Calculated properties

| compound | space group | case | functional | remark | result |
|---|---|---|---|---|---|
| Ta2SiGe | Pmm2 | - | PW91+SOC | - | DOS near EF (about ±0.4 eV) 0.394 states/eV per atom |
| C15 Zn2Hf | Fd-3m | - | vdW-DF2 | doubtful | DOS near EF (about ±0.4 eV) 0.927 states/eV per atom |
| NbTa2N3 | P-6 | - | DFT (LDA) | - | DOS near EF (about ±0.4 eV) 0.122 states/eV per atom |
| PtAu | Cmme | 2 + 2 superlattice | DFT-PBE | doubtful | DOS near EF (about ±0.4 eV) 0.750 states/eV per atom |
| TaYSiGe | Pmc21 | 1 + 1 superlattice | DFT (LDA) | - | DOS near EF (about ±0.4 eV) 0.356 states/eV per atom |
| SnZrSe4 | P2/m | - | r2SCAN+rVV10 | doubtful | DOS near EF (about ±0.4 eV) 0.183 states/eV per atom |
| Co2NiTiSi2 | P21/c | 2 + 2 superlattice | WC | - | DOS near EF (about ±0.4 eV) 0.745 states/eV per atom |
| rock-salt HfN | - | - | WC | - | DOS near EF (about ±0.4 eV) 0.288 states/eV per atom |
| ZrTiN2 | P-6m2 | - | DFT-PBEsol | - | DOS near EF (about ±0.4 eV) 0.293 states/eV per atom |
| Mo6IrPt | Pm-3 | 1 + 1 superlattice | SCAN | - | DOS near EF (about ±0.4 eV) 1.079 states/eV per atom |
| ZrHfCN | P-6m2 | 2 + 2 superlattice | DFT-PBE | - | DOS near EF (about ±0.4 eV) 0.242 states/eV per atom |
| CsCl-type MgLi | - | - | DFT (LDA) | - | DOS near EF (about ±0.4 eV) 0.415 states/eV per atom |
| CaZrIr4 | Pmma | 2 + 2 superlattice | DFT-PBEsol | - | DOS near EF (about ±0.4 eV) 0.730 states/eV per atom |
| Bi4O4TeS | P4/mmm | 1 + 1 superlattice | PBE+D3 | - | DOS near EF (about ±0.4 eV) 0.050 states/eV per atom |
| HfZrN2 | P-6m2 | - | DFT-r2SCAN | - | DOS near EF (about ±0.4 eV) 0.249 states/eV per atom |
| BiRuO3 | R3c | - | revTPSS | doubtful | DOS near EF (about ±0.4 eV) 0.557 states/eV per atom |
| AlInSbAs | P3m1 | 2 + 2 superlattice | PBEsol+D3(BJ) | - | DOS near EF (about ±0.4 eV) 0.048 states/eV per atom |
| NbTaC2 | Pmm2 | - | DFT-PBEsol | - | DOS near EF (about ±0.4 eV) 0.740 states/eV per atom |
| ScLu | P-6m2 | - | DFT-PBEsol | - | DOS near EF (about ±0.4 eV) 1.610 states/eV per atom |
| Co4ZrHf | F-43m | 1 + 1 superlattice | DFT (LDA) | - | DOS near EF (about ±0.4 eV) 1.189 states/eV per atom |
| Au3Pd3Ir4 | Pmmm | 1 + 1 superlattice | DFT-r2SCAN | - | DOS near EF (about ±0.4 eV) 1.212 states/eV per atom |
| Ni2PtRuSi4 | Pm | 2 + 2 superlattice | DFT-PBE | doubtful: the average over energy may be far from the value at the Fermi level itself, and can even change the other way | DOS near EF (about ±0.4 eV) 0.328 states/eV per atom |
| CoMnAg2O4 | P-6m2 | 2 + 2 superlattice | DFT-PBEsol | - | DOS near EF (about ±0.4 eV) 0.325 states/eV per atom; spin polarisation near the Fermi level -44.84 %; largest atomic spin magnetic moment 2.001 μ_B |
| SnAgPdNi | P4/nmm | 1 + 1 superlattice | DFT-PBE | - | DOS near EF (about ±0.4 eV) 0.473 states/eV per atom |
| WN | P63/mmc | - | rev-vdW-DF2 | - | DOS near EF (about ±0.4 eV) 0.417 states/eV per atom |
| BaLaAl2Si2 | P6mm | 1 + 1 superlattice | DFT-PBEsol | - | DOS near EF (about ±0.4 eV) 0.551 states/eV per atom |
| Hf2Zr2CN3 | C2/m | 2 + 2 superlattice | SCAN | - | DOS near EF (about ±0.4 eV) 0.268 states/eV per atom |
| HfNbVTiSi8 | Amm2 | 2 + 2 superlattice | DFT-PBEsol | - | DOS near EF (about ±0.4 eV) 0.460 states/eV per atom |
| WGeSi | Cmmm | - | DFT-PBEsol | - | DOS near EF (about ±0.4 eV) 0.212 states/eV per atom |
| Re2V2ZrHf | Pmma | 2 + 2 superlattice | DFT-PBEsol | - | DOS near EF (about ±0.4 eV) 0.636 states/eV per atom |
| SnIn3Pd2Au2 | Pmm2 | - | DFT-PBE | - | DOS near EF (about ±0.4 eV) 0.369 states/eV per atom |
| Ca2N | R-3m | - | optB88-vdW | - | DOS near EF (about ±0.4 eV) 0.318 states/eV per atom |